{"compound": "ZnTe", "space_group": "F-43m", "system": "Al on Zn's site next to a vacancy of Te, charge +1, Cs symmetry", "method": "r2SCAN meta-GGA", "remark": "the structure may be metastable in r2SCAN", "Al-Zn bond distance at the defect in the 64-site cell with one k-point [Å]": 2.607, "total spin magnetic moment [μ_B]": 0}